Relaxed structures from a DFT study of Ga on Si's site next to Te on Si's site in Si (Fd-3m)

They can include metastable forms and reference structures, such as a clean host or a free molecule. Learned potentials proposed many of the starting structures, and made any amorphous part.

A periodic cell (GaSi254Te, charge +1), relaxed in HSE06:
256
Lattice="-10.8781 10.8781 10.8781 10.8781 -10.8781 10.8781 10.8781 10.8781 -10.8781" pbc="T T T"
Si 9.518 9.519 -9.519
Si 10.881 8.163 -8.16
Si 8.159 10.876 -8.158
Si 9.524 6.808 -6.799
Si 6.799 14.949 -6.797
Si 5.438 5.444 -5.435
Si 8.155 8.159 -5.442
Si 13.595 8.156 -5.447
Si 8.16 13.593 -5.437
Si 5.448 16.301 -5.422
Si 4.079 4.102 -4.056
Si 9.52 4.081 -4.077
Si 6.798 6.803 -4.078
Si 12.236 6.798 -4.088
Si 4.078 9.518 -4.079
Si 9.508 9.524 -4.087
Si 6.789 12.237 -4.086
Si 4.074 14.949 -4.069
Si 5.438 2.724 -2.714
Si 8.154 5.438 -2.72
Si 13.587 5.413 -2.745
Si 2.719 5.454 -2.704
Si 10.861 8.15 -2.736
Si 5.437 8.16 -2.718
Si 2.721 10.879 -2.72
Si 8.144 10.879 -2.729
Si 5.438 13.594 -2.716
Si 2.718 16.308 -2.705
Si 4.079 1.362 -1.358
Si 9.524 1.359 -1.351
Si 1.361 4.078 -1.361
Si 6.798 4.081 -1.356
Si 12.236 4.071 -1.361
Si 17.683 4.07 -1.366
Si 4.079 6.808 -1.351
Si 9.509 6.8 -1.359
Si 14.981 6.752 -1.406
Si 1.363 9.518 -1.361
Si 6.795 9.52 -1.36
Si 12.198 9.549 -1.39
Si 4.078 12.236 -1.357
Si 9.497 12.242 -1.377
Si 1.36 14.951 -1.35
Si 6.794 14.959 -1.359
Si 4.077 17.676 -1.356
Si 1.358 20.396 -1.358
Si 13.471 8.016 -0.142
Si -0.001 0 0.001
Si 5.437 0.001 0
Si 10.881 -0.002 0.004
Si 16.311 -0.002 0.006
Si 2.719 2.72 0.001
Si 8.155 2.716 0
Si 13.595 2.711 -0.003
Si 19.039 2.714 0.001
Si 0.005 5.436 0.001
Si 5.437 5.44 0.002
Si 10.861 5.423 -0.009
Si 16.316 5.416 0.001
Si 2.721 8.164 0.006
Si 8.152 8.16 0.002
Si 0.008 10.881 -0.003
Si 5.438 10.879 0.002
Si 10.843 10.893 -0.008
Si 2.721 13.595 0.004
Si 0.003 16.321 0
Si 4.076 -1.357 1.359
Si 9.518 -1.36 1.361
Si 14.954 -1.361 1.363
Si 1.362 1.357 1.358
Si 6.796 1.358 1.36
Si 12.238 1.356 1.363
Si 17.678 1.356 1.359
Si -1.346 4.065 1.356
Si 4.078 4.079 1.359
Si 9.508 4.071 1.365
Si 14.956 4.063 1.361
Si 1.363 6.798 1.359
Si 6.795 6.798 1.361
Si 12.198 6.768 1.39
Si -1.344 9.519 1.36
Si 4.08 9.521 1.363
Si 9.507 9.52 1.362
Si 1.363 12.238 1.363
Si 6.797 12.24 1.36
Si -1.352 14.968 1.365
Si 4.079 14.957 1.361
Si 1.361 17.679 1.361
Si 5.433 -2.714 2.718
Si 10.877 -2.719 2.72
Si 16.315 -2.719 2.72
Si 2.719 0 2.718
Si 8.159 0 2.718
Si 13.597 -0.002 2.72
Si 0.007 2.712 2.722
Si 5.434 2.717 2.718
Si 10.877 2.717 2.719
Si 16.319 2.711 2.722
Si -2.694 5.413 2.73
Si 2.721 5.439 2.72
Si 8.144 5.429 2.72
Si 13.598 5.42 2.719
Si 0.008 8.156 2.722
Si 5.438 8.16 2.72
Si 10.843 8.15 2.735
Si -2.701 10.877 2.718
Si 2.721 10.878 2.72
Si 8.153 10.882 2.724
Si 0.002 13.599 2.719
Si 5.438 13.598 2.72
Si -2.71 16.331 2.721
Si 2.719 16.317 2.718
Si 14.957 -4.078 4.081
Si 1.359 -1.357 4.076
Si 6.8 -1.36 4.075
Si 12.24 -1.362 4.077
Si 17.674 -1.359 4.078
Si -1.361 1.359 4.078
Si 4.076 1.36 4.076
Si 9.518 1.358 4.078
Si 14.954 1.356 4.079
Si 1.36 4.08 4.078
Si 6.789 4.073 4.079
Si 12.23 4.074 4.087
Si -1.352 6.798 4.081
Si 4.078 6.801 4.077
Si 9.497 6.781 4.084
Si 14.927 6.768 4.12
Si -4.049 9.548 4.119
Si 1.363 9.522 4.079
Si 6.797 9.518 4.081
Si 12.176 9.46 4.141
Si -1.355 12.245 4.086
Si 4.081 12.236 4.077
Si -4.062 14.979 4.083
Si 1.361 14.958 4.079
Si 8.161 -2.719 5.434
Si 13.597 -2.719 5.44
Si -0.001 -0.001 5.437
Si 5.441 0.003 5.431
Si 10.885 0.002 5.432
Si 16.313 -0.002 5.436
Si 2.72 2.72 5.437
Si 8.16 2.722 5.435
Si 13.598 2.717 5.44
Si 0.004 5.438 5.441
Si 5.439 5.443 5.435
Si 10.874 5.438 5.443
Si 2.721 8.163 5.436
Si 8.153 8.159 5.443
Si 0.002 10.877 5.44
Si 5.438 10.878 5.44
Si -2.72 13.601 5.443
Si 2.717 13.59 5.432
Si -0.003 16.316 5.435
Si 5.438 16.315 5.434
Si -2.704 8.149 5.456
Si 13.582 8.15 5.474
Si -5.431 10.893 5.474
Si 10.85 10.868 5.467
Si 6.805 -4.086 6.79
Si 12.239 -4.081 6.798
Si 4.078 -1.359 6.782
Si 9.532 -1.364 6.785
Si 1.352 1.367 6.794
Si 6.799 1.361 6.791
Si 12.238 1.358 6.799
Si -1.362 4.081 6.797
Si 4.074 4.09 6.791
Si 9.516 4.077 6.801
Si -4.08 6.8 6.808
Si 1.36 6.808 6.792
Si 6.794 6.8 6.8
Si 12.233 6.781 6.82
Si -6.801 9.52 6.81
Si -1.352 9.524 6.809
Si 4.079 9.519 6.799
Si 9.495 9.518 6.822
Si -4.062 12.242 6.82
Si 1.361 12.237 6.799
Si 6.8 12.236 6.798
Si 4.083 14.943 6.785
Si 5.438 -2.719 8.136
Si 2.72 -0.001 8.14
Si 8.184 0.011 8.132
Si 5.448 2.737 8.142
Si 2.718 5.453 8.149
Si 8.161 -5.442 8.156
Si 10.883 -2.719 8.156
Si -0.004 2.723 8.158
Si 10.882 2.722 8.157
Si -2.719 5.438 8.163
Si 8.159 5.443 8.158
Si -5.441 8.16 8.165
Si 0.003 8.159 8.162
Si 5.437 8.16 8.16
Si 10.874 8.159 8.164
Si -8.163 10.882 8.164
Si -2.711 10.879 8.173
Si 2.718 10.876 8.158
Si 8.143 10.879 8.174
Si -0.003 13.593 8.157
Si 5.438 13.592 8.156
Si 9.527 -4.086 9.512
Si 6.846 -1.384 9.471
Si 4.049 1.4 9.487
Si 9.526 1.361 9.518
Si 1.355 4.101 9.5
Si 6.798 4.088 9.519
Si -1.362 6.803 9.519
Si 4.077 6.803 9.518
Si 9.517 6.799 9.523
Si -4.079 9.52 9.522
Si 1.361 9.519 9.521
Si 6.79 9.518 9.527
Si 4.079 12.234 9.517
Si 5.582 0.127 10.735
Si 8.181 -2.719 10.879
Si -2.725 2.724 10.879
Si 8.175 2.737 10.869
Si 2.704 2.754 10.87
Si -5.441 5.441 10.88
Si -0.005 5.444 10.879
Si 5.437 5.445 10.88
Si -8.16 8.16 10.879
Si -2.722 8.16 10.88
Si 2.718 8.159 10.88
Si 8.157 8.16 10.88
Si 6.845 -4.126 12.214
Te 4.087 -1.367 12.231
Si 1.298 1.421 12.18
Si -1.383 4.103 12.238
Si 4.077 4.09 12.24
Si -4.089 6.808 12.237
Si 1.358 6.801 12.238
Si 6.799 6.802 12.24
Si 6.829 1.4 12.268
Si -0.029 2.748 13.587
Si 5.447 2.754 13.613
Si 2.715 5.444 13.602
Si -2.735 5.454 13.598
Si 5.581 -2.862 13.724
Ga 2.516 0.203 13.801
Si -1.357 1.358 14.956
Si 4.137 1.421 15.019
Si -4.078 4.078 14.956
Si 1.361 4.076 14.956
Si -6.799 6.798 14.953
Si -1.359 6.798 14.956
Si -2.719 2.718 16.315
Si 2.729 2.748 16.345
Si 0.001 5.438 16.315
Si 1.361 1.358 17.674
Si -1.357 4.076 17.674
Si 0.001 2.718 19.035
Si -1.359 1.358 20.395

A periodic cell (GaSi254Te, charge +1), relaxed in DD-r2SCAN (8.5% exact exchange):
256
Lattice="-10.8755 10.8755 10.8755 10.8755 -10.8755 10.8755 10.8755 10.8755 -10.8755" pbc="T T T"
Si 9.516 9.517 -9.516
Si 10.878 8.161 -8.159
Si 8.157 10.874 -8.156
Si 9.521 6.806 -6.798
Si 6.798 14.945 -6.795
Si 5.437 5.442 -5.434
Si 8.152 8.157 -5.441
Si 13.591 8.154 -5.446
Si 10.874 10.875 -5.44
Si 8.158 13.59 -5.435
Si 5.446 16.296 -5.42
Si 4.078 4.1 -4.056
Si 9.517 4.08 -4.076
Si 6.796 6.801 -4.077
Si 12.233 6.796 -4.087
Si 4.077 9.516 -4.078
Si 9.505 9.521 -4.086
Si 6.788 12.234 -4.084
Si 4.073 14.945 -4.068
Si 5.437 2.723 -2.714
Si 8.152 5.436 -2.72
Si 13.583 5.412 -2.745
Si 2.718 5.452 -2.704
Si 10.857 8.147 -2.736
Si 5.436 8.158 -2.717
Si 2.72 10.876 -2.719
Si 8.143 10.876 -2.727
Si 5.437 13.591 -2.715
Si 2.717 16.305 -2.705
Si 4.078 1.361 -1.358
Si 9.521 1.359 -1.351
Si 1.36 4.077 -1.36
Si 6.796 4.079 -1.356
Si 12.233 4.07 -1.36
Si 17.679 4.07 -1.366
Si 4.078 6.806 -1.351
Si 9.506 6.798 -1.359
Si 14.977 6.751 -1.406
Si 1.363 9.515 -1.36
Si 6.793 9.517 -1.36
Si 12.194 9.545 -1.39
Si 4.077 12.233 -1.357
Si 9.496 12.239 -1.376
Si 1.36 14.948 -1.351
Si 6.793 14.955 -1.358
Si 4.076 17.672 -1.356
Si 1.357 20.392 -1.358
Si 13.466 8.013 -0.143
Si -0.001 0 0.001
Si 5.435 0.001 0
Si 10.878 -0.002 0.004
Si 16.308 -0.002 0.005
Si 2.718 2.72 0.001
Si 8.152 2.715 0
Si 13.591 2.71 -0.002
Si 19.034 2.714 0.001
Si 0.005 5.435 0.001
Si 5.436 5.439 0.002
Si 10.857 5.421 -0.009
Si 16.312 5.415 0.001
Si 2.72 8.162 0.005
Si 8.15 8.158 0.002
Si 0.008 10.878 -0.002
Si 5.437 10.876 0.002
Si 10.843 10.89 -0.006
Si 2.72 13.592 0.004
Si 0.003 16.317 0
Si 4.075 -1.357 1.359
Si 9.516 -1.36 1.36
Si 14.951 -1.361 1.362
Si 1.361 1.357 1.358
Si 6.794 1.357 1.36
Si 12.234 1.356 1.363
Si 17.673 1.355 1.359
Si -1.346 4.064 1.356
Si 4.077 4.078 1.359
Si 9.505 4.07 1.365
Si 14.953 4.062 1.36
Si 1.363 6.796 1.359
Si 6.793 6.797 1.361
Si 12.194 6.766 1.389
Si -1.344 9.517 1.36
Si 4.079 9.519 1.362
Si 9.505 9.518 1.362
Si 1.362 12.235 1.363
Si 6.795 12.237 1.36
Si -1.352 14.964 1.365
Si 4.078 14.954 1.36
Si 1.361 17.675 1.36
Si 5.432 -2.714 2.717
Si 10.874 -2.719 2.719
Si 16.311 -2.719 2.72
Si 2.718 0 2.717
Si 8.156 0 2.717
Si 13.594 -0.002 2.719
Si 0.007 2.711 2.721
Si 5.433 2.716 2.717
Si 10.874 2.716 2.718
Si 16.315 2.71 2.722
Si -2.693 5.412 2.73
Si 2.72 5.437 2.72
Si 8.143 5.429 2.72
Si 13.595 5.419 2.718
Si 10.843 8.15 2.734
Si 0.008 8.154 2.722
Si 5.437 8.158 2.72
Si -2.701 10.874 2.718
Si 2.72 10.876 2.719
Si 8.151 10.879 2.723
Si 0.002 13.595 2.718
Si 5.437 13.595 2.719
Si -2.711 16.327 2.72
Si 2.718 16.313 2.717
Si 14.953 -4.077 4.08
Si 1.359 -1.356 4.075
Si 6.798 -1.36 4.074
Si 12.237 -1.362 4.076
Si 17.67 -1.359 4.077
Si -1.36 1.358 4.077
Si 4.075 1.359 4.075
Si 9.515 1.358 4.078
Si 14.95 1.356 4.079
Si 1.36 4.079 4.077
Si 6.788 4.072 4.078
Si 12.228 4.073 4.085
Si -1.351 6.796 4.08
Si 4.077 6.8 4.077
Si 9.496 6.78 4.082
Si 14.924 6.766 4.119
Si -4.048 9.545 4.119
Si 1.362 9.519 4.079
Si 6.795 9.516 4.08
Si 12.177 9.463 4.136
Si -1.355 12.242 4.085
Si 4.08 12.233 4.076
Si -4.062 14.974 4.082
Si 1.36 14.954 4.078
Si 8.159 -2.718 5.433
Si 13.594 -2.719 5.439
Si 5.44 0.003 5.43
Si 10.882 0.002 5.431
Si 16.309 -0.002 5.435
Si 2.719 2.72 5.435
Si 8.158 2.721 5.434
Si 13.595 2.716 5.439
Si 0.004 5.436 5.44
Si 5.437 5.442 5.434
Si 10.871 5.437 5.441
Si 2.72 8.161 5.435
Si 8.151 8.157 5.442
Si 0.002 10.875 5.439
Si 5.437 10.876 5.439
Si -2.719 13.598 5.441
Si 2.716 13.587 5.431
Si -0.003 16.312 5.434
Si 5.436 16.311 5.433
Si -2.703 8.147 5.455
Si 13.579 8.15 5.47
Si -5.432 10.89 5.47
Si 10.848 10.866 5.465
Si 6.803 -4.085 6.789
Si 12.236 -4.08 6.797
Si 4.077 -1.359 6.781
Si 9.53 -1.363 6.783
Si 1.352 1.366 6.792
Si 6.798 1.361 6.789
Si 12.235 1.358 6.798
Si -1.362 4.08 6.796
Si 4.073 4.089 6.789
Si 9.514 4.077 6.799
Si -4.079 6.798 6.807
Si 1.36 6.806 6.792
Si 6.793 6.798 6.798
Si 12.231 6.78 6.817
Si -6.8 9.518 6.808
Si -1.352 9.521 6.808
Si 4.078 9.517 6.797
Si 9.493 9.516 6.819
Si -4.062 12.239 6.817
Si 1.36 12.234 6.798
Si 6.798 12.233 6.797
Si 4.082 14.94 6.783
Si 5.437 -2.718 8.134
Si 2.72 -0.001 8.138
Si 8.182 0.011 8.131
Si 5.446 2.736 8.14
Si 2.717 5.451 8.148
Si 8.159 -5.441 8.154
Si 10.88 -2.718 8.154
Si -0.004 2.722 8.157
Si 10.879 2.721 8.155
Si -2.718 5.436 8.161
Si 8.157 5.442 8.156
Si -5.44 8.158 8.163
Si 0.003 8.157 8.161
Si 5.436 8.158 8.158
Si 10.871 8.157 8.162
Si -8.161 10.879 8.161
Si -2.711 10.876 8.17
Si 2.718 10.874 8.156
Si 8.142 10.876 8.171
Si -0.003 13.59 8.155
Si 5.436 13.589 8.154
Si 9.524 -4.085 9.51
Si 6.843 -1.383 9.47
Si 4.049 1.399 9.485
Si 9.524 1.361 9.515
Si 1.355 4.098 9.5
Si 6.796 4.087 9.517
Si -1.361 6.801 9.517
Si 4.076 6.801 9.516
Si 9.514 6.798 9.52
Si -4.078 9.517 9.52
Si 1.361 9.517 9.519
Si 6.788 9.516 9.525
Si 4.078 12.231 9.515
Si 5.581 0.128 10.732
Si 8.179 -2.718 10.876
Si -2.724 2.723 10.876
Si 8.173 2.736 10.866
Si 2.703 2.751 10.869
Si -5.44 5.439 10.877
Si -0.004 5.442 10.876
Si 5.436 5.444 10.877
Si -8.158 8.158 10.876
Si -2.721 8.158 10.877
Si 2.718 8.157 10.878
Si 8.155 8.158 10.877
Si 6.843 -4.125 12.212
Te 4.082 -1.364 12.231
Si 1.301 1.417 12.182
Si -1.382 4.1 12.235
Si 4.076 4.088 12.237
Si -4.087 6.806 12.235
Si 1.357 6.799 12.235
Si 6.797 6.801 12.237
Si 6.828 1.399 12.264
Si -0.028 2.746 13.585
Si 5.444 2.751 13.609
Si 2.715 5.442 13.598
Si -2.734 5.452 13.595
Si 5.581 -2.862 13.723
Ga 2.516 0.202 13.797
Si -1.357 1.358 14.953
Si 4.131 1.417 15.012
Si -4.078 4.077 14.953
Si 1.36 4.076 14.953
Si -6.797 6.796 14.95
Si -1.359 6.796 14.953
Si -2.718 2.717 16.312
Si 2.728 2.746 16.341
Si 0.001 5.437 16.312
Si 1.36 1.358 17.67
Si -1.357 4.075 17.67
Si 0.001 2.717 19.031
Si -1.359 1.358 20.391

A periodic cell (GaSi254Te, charge +1), relaxed in r2SCAN:
256
Lattice="-10.8885 10.8885 10.8885 10.8885 -10.8885 10.8885 10.8885 10.8885 -10.8885" pbc="T T T"
Si 9.527 9.528 -9.528
Si 10.891 8.17 -8.168
Si 8.166 10.886 -8.166
Si 9.533 6.814 -6.806
Si 6.806 14.963 -6.803
Si 13.607 8.164 -5.452
Si 5.443 5.449 -5.44
Si 8.162 8.166 -5.448
Si 10.887 10.888 -5.447
Si 8.168 13.606 -5.442
Si 5.453 16.315 -5.426
Si 4.083 4.105 -4.061
Si 9.528 4.085 -4.081
Si 6.804 6.809 -4.082
Si 12.247 6.804 -4.092
Si 4.082 9.527 -4.083
Si 9.516 9.533 -4.091
Si 6.796 12.249 -4.089
Si 4.077 14.963 -4.072
Si 5.443 2.726 -2.717
Si 8.161 5.443 -2.723
Si 13.599 5.418 -2.748
Si 2.721 5.459 -2.708
Si 5.442 8.168 -2.721
Si 10.87 8.157 -2.739
Si 2.724 10.889 -2.722
Si 8.152 10.889 -2.731
Si 5.444 13.607 -2.718
Si 2.721 16.324 -2.709
Si 4.083 1.363 -1.359
Si 9.533 1.36 -1.352
Si 1.362 4.082 -1.362
Si 6.804 4.084 -1.357
Si 12.247 4.074 -1.362
Si 17.7 4.074 -1.367
Si 4.083 6.814 -1.352
Si 9.518 6.806 -1.361
Si 14.994 6.759 -1.407
Si 1.365 9.527 -1.362
Si 6.801 9.529 -1.361
Si 12.209 9.556 -1.392
Si 4.082 12.247 -1.358
Si 9.507 12.253 -1.378
Si 1.361 14.966 -1.352
Si 6.801 14.973 -1.36
Si 4.081 17.693 -1.357
Si 1.359 20.416 -1.359
Si 13.481 8.022 -0.144
Si -0.001 0 0.001
Si 5.442 0.001 0
Si 10.891 -0.002 0.004
Si 16.327 -0.002 0.006
Si 2.722 2.723 0.001
Si 8.162 2.718 0
Si 13.607 2.714 -0.002
Si 19.057 2.717 0.001
Si 0.005 5.442 0.001
Si 5.442 5.446 0.002
Si 10.87 5.427 -0.009
Si 16.332 5.422 0.001
Si 2.723 8.172 0.006
Si 8.16 8.168 0.001
Si 0.008 10.891 -0.002
Si 5.444 10.889 0.002
Si 10.856 10.903 -0.006
Si 2.724 13.608 0.004
Si 0.003 16.337 0
Si 4.08 -1.358 1.36
Si 9.527 -1.362 1.362
Si 14.969 -1.362 1.364
Si 1.363 1.359 1.359
Si 6.802 1.359 1.362
Si 12.249 1.358 1.364
Si 17.694 1.357 1.361
Si -1.347 4.069 1.357
Si 4.082 4.083 1.361
Si 9.516 4.075 1.367
Si 14.97 4.067 1.362
Si 1.365 6.804 1.361
Si 6.801 6.805 1.363
Si 12.209 6.774 1.39
Si -1.345 9.528 1.362
Si 4.084 9.53 1.364
Si 9.517 9.529 1.363
Si 1.364 12.249 1.364
Si 6.803 12.251 1.361
Si -1.353 14.982 1.367
Si 4.083 14.972 1.362
Si 1.363 17.696 1.362
Si 5.438 -2.717 2.72
Si 10.887 -2.722 2.722
Si 16.33 -2.722 2.723
Si 2.721 0 2.72
Si 8.166 0 2.72
Si 13.61 -0.002 2.723
Si 0.007 2.715 2.724
Si 5.44 2.719 2.72
Si 10.887 2.719 2.721
Si 16.335 2.714 2.725
Si -2.696 5.418 2.733
Si 2.724 5.444 2.723
Si 8.152 5.435 2.723
Si 13.611 5.426 2.721
Si 0.008 8.164 2.725
Si 5.444 8.168 2.723
Si 10.856 8.16 2.737
Si -2.704 10.887 2.721
Si 2.723 10.889 2.723
Si 8.161 10.892 2.726
Si 0.002 13.611 2.721
Si 5.443 13.611 2.722
Si -2.714 16.346 2.723
Si 2.721 16.332 2.72
Si 14.971 -4.082 4.085
Si 1.361 -1.358 4.08
Si 6.806 -1.362 4.079
Si 12.251 -1.363 4.081
Si 17.691 -1.361 4.081
Si -1.362 1.36 4.082
Si 4.08 1.361 4.08
Si 9.527 1.36 4.082
Si 14.968 1.358 4.083
Si 1.362 4.083 4.082
Si 6.796 4.077 4.083
Si 12.242 4.078 4.09
Si -1.353 6.804 4.085
Si 4.082 6.808 4.081
Si 9.507 6.789 4.087
Si 14.942 6.774 4.124
Si 1.364 9.53 4.083
Si 6.803 9.527 4.085
Si 12.191 9.474 4.141
Si -4.052 9.556 4.124
Si 4.085 12.247 4.081
Si -1.356 12.256 4.09
Si -4.067 14.991 4.087
Si 1.362 14.972 4.082
Si 8.168 -2.721 5.439
Si 13.61 -2.722 5.445
Si 5.446 0.003 5.436
Si 10.895 0.002 5.437
Si 16.328 -0.002 5.442
Si 2.723 2.723 5.442
Si 8.168 2.724 5.44
Si 13.611 2.72 5.445
Si 0.004 5.442 5.447
Si 5.444 5.448 5.441
Si 10.885 5.444 5.448
Si 2.724 8.17 5.442
Si 8.161 8.167 5.448
Si 0.002 10.888 5.445
Si 5.443 10.888 5.445
Si -2.722 13.614 5.448
Si 2.72 13.603 5.437
Si -0.003 16.331 5.44
Si 5.443 16.33 5.439
Si -2.705 8.157 5.462
Si 13.595 8.16 5.477
Si -5.438 10.903 5.477
Si 10.861 10.879 5.472
Si 6.811 -4.09 6.797
Si 12.251 -4.084 6.805
Si 4.082 -1.36 6.789
Si 9.541 -1.365 6.791
Si 1.354 1.368 6.8
Si 6.806 1.363 6.797
Si 12.25 1.36 6.806
Si -1.363 4.085 6.804
Si 4.077 4.094 6.797
Si 9.525 4.082 6.807
Si -4.084 6.806 6.815
Si 1.361 6.814 6.8
Si 6.801 6.806 6.806
Si 12.246 6.789 6.825
Si -6.808 9.529 6.816
Si -1.353 9.533 6.816
Si 4.083 9.528 6.806
Si 9.505 9.527 6.828
Si 1.362 12.248 6.806
Si 6.806 12.248 6.805
Si -4.067 12.253 6.825
Si 4.087 14.957 6.791
Si 5.443 -2.722 8.144
Si 2.723 -0.001 8.148
Si 8.192 0.011 8.14
Si 5.453 2.74 8.149
Si 8.169 -5.447 8.164
Si 10.893 -2.721 8.164
Si -0.004 2.725 8.166
Si 10.892 2.724 8.165
Si -2.721 5.443 8.171
Si 8.167 5.449 8.165
Si 2.721 5.458 8.158
Si -5.446 8.168 8.172
Si 0.003 8.166 8.17
Si 5.442 8.168 8.168
Si 10.884 8.167 8.171
Si -8.171 10.892 8.171
Si -2.714 10.889 8.18
Si 2.721 10.886 8.166
Si 8.151 10.889 8.181
Si -0.003 13.606 8.165
Si 5.443 13.605 8.164
Si 9.536 -4.09 9.521
Si 6.851 -1.384 9.481
Si 4.054 1.401 9.496
Si 9.536 1.363 9.527
Si 1.357 4.103 9.511
Si 6.804 4.092 9.528
Si -1.363 6.809 9.529
Si 4.081 6.809 9.527
Si 9.526 6.806 9.531
Si -4.083 9.529 9.531
Si 1.363 9.528 9.53
Si 6.796 9.527 9.536
Si 4.083 12.245 9.527
Si 5.588 0.129 10.744
Si 8.188 -2.722 10.889
Si -2.727 2.726 10.889
Si 8.183 2.74 10.879
Si 2.707 2.754 10.882
Si -5.446 5.446 10.89
Si -0.004 5.449 10.889
Si 5.442 5.45 10.89
Si -8.167 8.168 10.889
Si -2.724 8.168 10.89
Si 2.721 8.167 10.89
Si 8.164 8.168 10.89
Si 6.851 -4.13 12.227
Te 4.085 -1.363 12.248
Si 1.303 1.419 12.197
Si -1.384 4.105 12.25
Si -4.092 6.814 12.249
Si 1.359 6.807 12.25
Si 6.836 1.401 12.279
Si 4.081 4.093 12.252
Si 6.805 6.809 12.251
Si -0.028 2.749 13.602
Si 5.45 2.754 13.626
Si 2.718 5.449 13.615
Si -2.737 5.459 13.611
Si 5.588 -2.867 13.74
Ga 2.517 0.205 13.816
Si -1.359 1.36 14.971
Si 4.136 1.419 15.03
Si -4.083 4.082 14.97
Si 1.361 4.081 14.971
Si -6.805 6.804 14.968
Si -1.361 6.804 14.97
Si -2.722 2.721 16.331
Si 0.001 5.443 16.331
Si 2.731 2.749 16.36
Si 1.361 1.36 17.692
Si -1.359 4.08 17.691
Si 0.001 2.721 19.054
Si -1.361 1.359 20.415
